| Crystal | Symmetry | Functional | Result |
|---|---|---|---|
| H2OSn2 | C2/m | r²SCAN | calculated bandgap energy 0.59 eV |
| MoIrCuAl6 | I4mm | PET-OMat-S (machine-learned potential) | lowest zone-center optical phonon frequency (negative if imaginary) 81.08 1/cm |